{"compound": "step SiHCl₃* → SiHCl₂* + Cl* on Cp-precovered CoSi(100) (Co/Si termination, 1.9 Cp nm⁻²)", "system": "1.56 nm² cell", "method": "RPBE//rev-vdW-DF2", "remark": "DFT didn't follow the whole path; the reactant is unbound in this method, so this means little", "activation barrier relative to the adsorbed reactant [eV]": 0.53}
{"compound": "hydroxylated monoclinic HfO2(-111), with 2.3 terminal OH and 2.3 bridging OH per nm²", "system": "band of the umbrella of CH3 bonded to C (one mode per cell) at the reacting site after the step O-H* + Si(nPr)Cl3 → O-Si(nPr)Cl2* + HCl, 1.3 nm² cell", "method": "rev-vdW-DF2", "remark": "not checked against measurements; the product may have lower forms", "infrared intensity per cell for polarization perpendicular to the surface [km/mol]": 0.8}
{"compound": "zinc at the coincidence-lattice interface of rhodium (111) with the oxygen-terminated (0001) face of α-quartz SiO₂", "system": "most stable site, one solute atom per 0.81 nm², matched at 13:4 surface cells, rotated by 13.9°, SiO2 strained by -1.5% and -1.5%", "method": "DFT (r2SCAN)", "remark": "an idealized interface, with no sites tried inside the SiO2", "shortest Zn-O distance from the solute [Å]": 1.92, "shortest Zn-Rh distance from the solute [Å]": 2.56, "Bader charge of solute Zn [e]": 1.31, "V_Vor(Zn solute) [Å^3]": 12.0}
{"compound": "the reaction MoF6* + Si(CH3)3* → MoF5* + SiF(CH3)3* on Mo(110)", "method": "harmonic transition-state theory on rev-vdW-DF2", "remark": "this method missed its lab check on barriers; an adsorbed state has a lower form, perhaps behind a barrier; a lower minimum lies just before the saddle; only an estimate, as no saddle converged; further bonds break past the saddle", "log10 of the site-normalized forward rate constant in s⁻¹ at unit coverages, 200 °C": 9.8, "log10 of the site-normalized forward rate constant in s⁻¹ at unit coverages, 300 °C": 10.2, "log10 of the site-normalized forward rate constant in s⁻¹ at unit coverages, 400 °C": 10.5}
{"compound": "an O vacancy with added N near the interface of orthorhombic HfO2(100) on amorphous SiO2", "system": "0.7 Å into the orthorhombic HfO2 from interface 1", "method": "DFT (r2SCAN)", "remark": "one site in one model; not checked against measurements", "dissociation energy for release of a free N atom, defect charge q = +1 in both initial and final states [eV]": 4.04, "dissociation energy for release of a free N atom, defect charge q = 0 in both initial and final states [eV]": 6.30, "binding energy (positive if bound) relative to a free N atom (Fermi level at the CBM of orthorhombic HfO2) [eV]": 9.01}
{"compound": "gas-phase ligand-exchange reaction TiHBr₃ + SiH₄ → TiH₂Br₂ + SiH₃Br", "method": "transition-state theory with Eckart tunneling on CCSD(T)//ωB97X-D3(BJ)", "remark": "not checked against measurements; its basis overbinds saddles with such heavy atoms, so the barrier is probably too low", "log₁₀ of the rate coefficient in cm³ molecule⁻¹ s⁻¹ at 100 °C in the high-pressure limit": -26.6, "log₁₀ of the rate coefficient in cm³ molecule⁻¹ s⁻¹ at 200 °C in the high-pressure limit": -23.7, "log₁₀ of the rate coefficient in cm³ molecule⁻¹ s⁻¹ at 300 °C in the high-pressure limit": -21.8, "log₁₀ of the rate coefficient in cm³ molecule⁻¹ s⁻¹ at 400 °C in the high-pressure limit": -20.4}
{"compound": "non-crystalline Ga₂O₃", "system": "Ga atom (neighbours O at 1.95, 2.01, 2.01, 2.02 and 2.34 Å; H at 1.54 Å; nearest metal Ga at 2.94 Å; 1.54 Å from the defect) at an O vacancy holding one H (charge -1; as H on metal; the missing O was bonded to 3 Ga; nearest metals Ga at 1.7 Å, Ga at 1.7 Å, Ga at 2.0 Å, Ga at 3.3 Å and Ga at 3.3 Å)", "method": "r2SCAN ΔSCF", "remark": "not checked against measurements; a learned potential made the glass; metals trap two of the electrons; without the cell's charged background, about 0.2 eV higher per unit of positive charge", "ΔE_B(Ga 2p) with respect to the pristine-film Ga average [eV]": -0.62}
{"compound": "reaction Ru(cymene)(tmm)* → Ru(cymene)* + tmm* on Ru(0001) precovered with 3.8 NH per nm²", "system": "1.59 nm² cell, cymene: p-cymene, tmm: trimethylenemethane", "method": "harmonic transition-state theory on r2SCAN+rVV10//rev-vdW-DF2", "remark": "the same calculation in rev-vdW-DF2 missed its lab check on clean surfaces' barriers; the path may rise further; only an estimate, as no saddle converged; may be too fast, as any rise to the separated fragments isn't counted", "log₁₀ of the forward rate constant k_f (s⁻¹) at 200 °C": -2.6, "log₁₀ of the forward rate constant k_f (s⁻¹) at 300 °C": 0.1, "log₁₀ of the forward rate constant k_f (s⁻¹) at 400 °C": 2.0, "decadic logarithm of the reactive sticking coefficient at 300 °C in the absence of blocking by the layer": -6.0}
{"compound": "4H-silicon carbide", "space_group": "P6₃mc", "system": "Ir_Si, 4H polytype, charge -1, spin 1, on the hexagonal site of Si, about Cs symmetry, nucleus: C with 4 Si at 1.87 to 1.89 Å, 4.77 Å from the atom with the most spin, mean of 2 alike", "method": "PBEsol on HSE06 geometries", "remark": "the ground state is unsure", "¹³C isotropic hyperfine parameter a_iso [MHz]": 13.3, "dipolar part of the ¹³C hyperfine interaction, (A∥ − A_iso)/2 [MHz]": 0.90, "∫(ρ↑ − ρ↓) dV over the atom's Voronoi cell [electrons]": 0.021}
{"compound": "the reaction SiI2N(C(CH3)(NCH(CH3)2))(CH(CH3)2)* → iPr-amd* + SiI2* on Co/Si-terminated CoSi2(110)", "system": "iPr-amd: N,N'-diisopropylacetamidinate", "method": "rev-vdW-DF2", "remark": "not checked against measurements; an adsorbate has partly split", "reaction energy with each species adsorbed separately [eV]": -0.41}
{"compound": "alpha-gallium nitride", "system": "nearest-neighbor P_N–Be_Ga pair, charge +1, C1 symmetry, local vibrational mode: the 2nd highest of 8", "method": "DFT (r2SCAN)", "harmonic vibrational frequency [1/cm]": 793}
{"compound": "Si(100)-(2×1), with one OH and one H on each dimer, and every OH on the same side of the row", "system": "O atom (in a molecule with no bond to the surface; bonded to C; accepting 2 H bonds from O) of intact adsorbed benzaldehyde, coverage 0.85 per nm²", "method": "r2SCAN ΔSCF on r2SCAN+rVV10 geometries", "remark": "not checked against measurements; the surface is metastable, as it has a lower form; at best metastable, as a reacted form is lower; less sure, as electrons probably drifted into a level that the hole pulls down", "core-level O 1s binding-energy shift (relative to O bonded to C in gaseous benzaldehyde) [eV]": -0.12, "final-state (screening) part of the O 1s shift (relative to O bonded to C in gaseous benzaldehyde) [eV]": -1.45}